CoPdPt₇ (space group No. 42) | DFT-PBEsol | DOS within ~0.4 eV of E_F 1.312 states/eV per atom | spin polarization near the Fermi level -26.51 % | maximum spin magnetic moment on a single atom 2.085 μ_B
Ta₅Nb₄Pd (space group No. 123), neutral missing Ta atom (next to 8 Nb and 6 Ta), 40-atom cell, from the pure elements | DFT-r2SCAN | ΔE_f 3.18 eV